{"formula": "TaPt", "sg": "P4/mmm, #123", "xc": "r²SCAN", "density of states N(E) averaged over approximately EF ± 0.2 eV [states/eV per atom]": 0.500, "avg. Fermi velocity vF [10⁵ m/s]": 6.928}
{"formula": "Mg4Rh2Ag3", "sg": "P-3m1", "case": "(10-10) surface, 11.5 Å film", "xc": "mBEEF", "density of states N(E) averaged over approximately EF ± 0.2 eV [states/eV per atom]": 0.374}
{"formula": "Ti3N", "sg": "R-3c, #167", "xc": "r²SCAN", "density of states N(E) averaged over approximately EF ± 0.2 eV [states/eV per atom]": 0.723}
{"formula": "Y2RhNiAl", "case": "(100) slab, roughly 8 angstroms thick, using the ordered phase's crystallographic axes, outermost aluminum atoms replaced by zinc", "xc": "GGA-PBEsol", "density of states N(E) averaged over approximately EF ± 0.2 eV [states/eV per atom]": 0.755}